| compound | system | method | remark | result |
|---|---|---|---|---|
| AlCl3* on Al-terminated RuAl(100) at a preadsorbed EtCp coverage of 2.5 nm⁻² | 1.61 nm² surface supercell | optB88-vdW//rev-vdW-DF2 | the same calculation in rev-vdW-DF2 missed its lab check on clean surfaces; the search may have missed a lower arrangement of the layer | adsorption energy E_ads (negative = bound) -1.82 eV |
| SiHCl3 adsorbed on Si-terminated TaSi2(10-12) precovered with 15.7 F per nm² | 1.53 nm² surface supercell | rev-vdW-DF2 | this method missed its lab check on clean surfaces; the surface itself rearranges; the layer rearranges into a lower form than its reference; the layer has a lower arrangement that the search missed; the search may have missed a lower arrangement of the layer; may include a further rebuilding of the surface | adsorption energy E_ads (negative = bound) -0.38 eV |
| SiH3Cl adsorbate on a tetragonal MoSi2(112) slab with Si termination and a pre-existing I adlayer of 5.6 atoms nm⁻² | 1.24 nm² surface supercell | RPBE//rev-vdW-DF2 | the same calculation in rev-vdW-DF2 missed its lab check on clean surfaces; the surface itself rearranges | adsorption energy E_ads (negative = bound) 0.09 eV; E_ads − E_ads(clean surface), positive if weaker -0.05 eV |
| I adatom on Ru(0001) precovered with 5.9 Cl atoms per nm² | 1.02 nm² surface supercell | RPBE//rev-vdW-DF2 | the same calculation in rev-vdW-DF2 missed its lab check on clean surfaces | adsorption energy E_ads (negative = bound) -2.27 eV; E_ads − E_ads(clean surface), positive if weaker 0.70 eV |
| adsorbed Ti(C6H6)2 on the Si-terminated (111) surface of C54-phase TiSi2 at a preadsorbed Si coverage of 8.8 atoms nm⁻² | 1.82 nm² surface supercell | rev-vdW-DF2 | this method missed its lab check on clean surfaces; the search may have missed a lower arrangement of the layer | adsorption energy E_ads (negative = bound) -2.01 eV; E_ads − E_ads(clean surface), positive if weaker -0.95 eV |
| BF3 adsorbed on the bare (0001) facet of Ti | molecular adsorbate, areal density 0.84 nm⁻² | rev-vdW-DF2 | the same calculation in r2SCAN+rVV10 missed its lab check; the program warned about an electronic state; at best metastable, as a reacted form is lower in r2SCAN+rVV10 | adsorption energy (negative if bound) -1.39 eV |
| PtF6 adsorbed on Si-terminated PtSi(011) (axes b < a < c) precovered with 2.5 H per nm² | 1.58 nm² cell | rev-vdW-DF2 | this method missed its lab check on clean surfaces; it may split as it lands | adsorption energy E_ads (negative = bound) -6.49 eV |
| Ni(tmeda)Cl2 adsorbed on Al-terminated Ni2Al3(10-11) | tmeda: tetramethylethylenediamine | optB88-vdW//rev-vdW-DF2 | the same calculation in rev-vdW-DF2 missed its lab check | adsorption energy E_ads (negative = bound) -5.03 eV; formation energy relative to Ni(s), CH4(g), NH3(g), HCl(g) and H2(g) -0.15 eV |
| MoF6 adsorbed on the hydroxylated monoclinic HfO2 (001) surface (7.6 bridging OH/nm²) | molecular adsorbate, areal density 0.95 nm⁻² | rev-vdW-DF2//r2SCAN+rVV10 | not checked against measurements; at best metastable, as a reacted form is lower in r2SCAN+rVV10 | adsorption energy (negative if bound) -1.13 eV |
| MeCp-precovered Ir(111) (1.9 ligands/nm²) with adsorbed (CH3)3CNH2 | 1.61 nm² surface supercell | rev-vdW-DF2 | this method missed its lab check on clean surfaces | adsorption energy E_ads (negative = bound) -1.29 eV |
| SiH2I2* on bixbyite Y2O3(111) fluorinated with 3.1 bridging F per nm² | molecular adsorbate, areal density 0.52 nm⁻² | rev-vdW-DF2//r2SCAN+rVV10 | not checked against measurements; at best metastable, as a reacted form is lower in r2SCAN+rVV10 | adsorption energy (negative if bound) -1.22 eV |
| MgCp2 adsorbed on bare TiN(100) | molecular adsorbate, areal density 0.86 nm⁻² | r2SCAN+rVV10 | this method missed its lab check; partly dissociated, with a bond stretched by over 18% | adsorption energy (negative if bound) -1.07 eV |
| MoF5 adsorbed on Mo(110) already carrying 14.3 Al adatoms per square nanometre | 1.12 nm² surface supercell | RPBE//rev-vdW-DF2 | the same calculation in rev-vdW-DF2 missed its lab check on clean surfaces; an adsorbed state may be short-lived; it may split as it lands | adsorption energy E_ads (negative = bound) -2.11 eV; E_ads − E_ads(clean surface), positive if weaker 0.51 eV |
| MoO2Cl2 adsorbed on Ge(100)-(2×1), with one SH and one H on each dimer, and every SH on the same side of the row | coverage 0.78 per nm², intact | HSE06-D3//r2SCAN+rVV10 | not checked against measurements | adsorption energy (negative if bound) -0.84 eV |
| Ni(acac)2 adsorbed on Ni/Si-terminated NiSi(111) precovered with 3.9 CH3 per nm² | 1.54 nm² cell, acac: acetylacetonate | rev-vdW-DF2 | this method missed its lab check on clean surfaces | adsorption energy E_ads (negative = bound) -1.39 eV; E_ads − E_ads(clean surface), positive if weaker 1.07 eV |
| HI adsorbed on Al-terminated NiAl(100) | - | optB88-vdW//rev-vdW-DF2 | the same calculation in rev-vdW-DF2 missed its lab check; some starts fell apart, so it may be short-lived | adsorption energy E_ads (negative = bound) -0.34 eV |
| C2H6* on bixbyite In2O3(111) fluorinated with 3.4 bridging F per nm² | molecular adsorbate, areal density 0.56 nm⁻² | RPBE-D3//r2SCAN+rVV10 | not checked against measurements | adsorption energy (negative if bound) -0.32 eV |
| atomic N adsorbed on bare NiO(100) | coverage 0.73 per nm² | RPBE-D3//r2SCAN+rVV10 | not checked against measurements; no Hubbard U; a bond of the surface opens | adsorption energy (negative if bound) -3.20 eV; adsorption energy using one-half the total energy of free N2 as the zero 1.86 eV |
| AlI on the Al/Cu-terminated (101) facet of the θ phase of CuAl2 | - | rev-vdW-DF2 | this method missed its lab check | adsorption energy E_ads (negative = bound) -2.01 eV; formation energy referenced to solid Al and gas-phase HI and H2 -1.52 eV |
| HNMe2 adsorbed on InP(100)-(2×2), ending in P dimers with one H each | coverage 0.72 per nm², intact | RPBE-D3//r2SCAN+rVV10 | not checked against measurements | adsorption energy (negative if bound) -0.52 eV |
| Co(acac)3 adsorbed on Co/Si-terminated CoSi2(110) | acac: acetylacetonate | RPBE//rev-vdW-DF2 | the same calculation in rev-vdW-DF2 missed its lab check | adsorption energy E_ads (negative = bound) 1.55 eV; formation energy (reference phases: Co(s), CH4(g), H2O(g), H2(g)) 20.69 eV |
| CH3CHCH2 adsorbed on Si-terminated IrSi(011) (axes b < a < c) precovered with 15.3 Si per nm² | 1.57 nm² cell | r2SCAN+rVV10//rev-vdW-DF2 | the same calculation in rev-vdW-DF2 missed its lab check on clean surfaces; the surface itself rearranges; the layer is metastable | adsorption energy E_ads (negative = bound) -1.98 eV; E_ads − E_ads(clean surface), positive if weaker -0.54 eV |
| SiH3(NMe2) adsorbed on AlN(10-10), with one OH on each top Al and one H on each top N | molecular adsorbate, areal density 1.08 nm⁻² | r2SCAN+rVV10 | not checked against measurements; the surface is metastable, as it has a lower form | adsorption energy (negative if bound) -0.56 eV |
| RuF5* on CsCl-structured RuSi(110), Ru/Si-terminated, precovered with 14.4 Si nm⁻² | 0.97 nm² surface supercell | optB88-vdW//rev-vdW-DF2 | the same calculation in rev-vdW-DF2 missed its lab check on clean surfaces; an adsorbed state may be short-lived; it may split as it lands | adsorption energy E_ads (negative = bound) -5.56 eV |
| Al(N(CH3)2)2I adsorbed on Al/Cu-terminated η2-CuAl(001) (axes b < c < a) | - | RPBE//rev-vdW-DF2 | the same calculation in rev-vdW-DF2 missed its lab check | adsorption energy E_ads (negative = bound) -1.61 eV; formation energy relative to Al(s), CH4(g), NH3(g), HI(g) and H2(g) 1.69 eV |
| N2O adsorbed on the bare (111) facet of Ni | molecular adsorbate, areal density 1.20 nm⁻² | vdW-DF2 | the same calculation in r2SCAN+rVV10 missed its lab check; at best metastable, as a reacted form is lower in r2SCAN+rVV10 | adsorption energy (negative if bound) -0.14 eV |
| atomic Cl adsorbed on Al-terminated D023-ZrAl3(110) | - | r2SCAN+rVV10//rev-vdW-DF2 | the same calculation in rev-vdW-DF2 missed its lab check | adsorption energy E_ads (negative = bound) -4.18 eV; formation energy referenced to gas-phase HCl and H2 -1.91 eV |
| CH3 adsorbed on Si-terminated NiSi2(111) precovered with 9.5 Cl per nm² | 1.15 nm² surface supercell | RPBE//rev-vdW-DF2 | the same calculation in rev-vdW-DF2 missed its lab check on clean surfaces; the surface itself rearranges; the layer rearranges into a higher form than its reference, and a lower one may exist | adsorption energy E_ads (negative = bound) -0.81 eV; E_ads − E_ads(clean surface), positive if weaker 1.47 eV |
| CoCp(CO)2 adsorbed on α-cristobalite SiO2(101) with 4.9 Si-CH3 per nm² | molecular adsorbate, areal density 0.61 nm⁻² | RPBE-D3//r2SCAN+rVV10 | not checked against measurements | adsorption energy (negative if bound) -0.48 eV |
| Si2H6 adsorbed on Rh(211) precovered with 1.7 hfac per nm² | 1.78 nm² cell, hfac: hexafluoroacetylacetonate | RPBE//rev-vdW-DF2 | the same calculation in rev-vdW-DF2 missed its lab check on clean surfaces; an adsorbed state may be short-lived; only a state on top of the layer, and a chemisorbed one may have been missed; it may split as it lands; the layer has a lower arrangement that the search missed | adsorption energy E_ads (negative = bound) 0.22 eV |
| HfCpCl3 adsorbed on Si-terminated HfSi(210) (axes b < c < a) | - | optB88-vdW//rev-vdW-DF2 | the same calculation in rev-vdW-DF2 missed its lab check | adsorption energy E_ads (negative = bound) -2.40 eV; formation energy (reference phases: Hf(s), CH4(g), HCl(g), H2(g)) -2.23 eV |
| CH3COOH* on bare ZrN(100) | molecular adsorbate, areal density 0.73 nm⁻² | rev-vdW-DF2 | the same calculation in r2SCAN+rVV10 missed its lab check; at best metastable, as a reacted form is lower in r2SCAN+rVV10 | adsorption energy (negative if bound) -1.35 eV |